Simulation summary

When CsBiS2 [R3m] is calculated with GGA-PBEsol, the elastic tensor component C13 is 26.02 GPa, the elastic tensor component C33 is 76.59 GPa, the elastic tensor component C44 is 21.27 GPa, the ν_VRH is 0.280, the isotropic aggregate VP is 3.458 km/s and the polycrystalline shear wave velocity is 1.912 km/s.
We ran PET-OMAD-S (machine-learned potential) on Sc4SSe5 [C2/m] (+0.8% uniaxial strain along [100]) and found that its volume is 22.8 Å³/atom.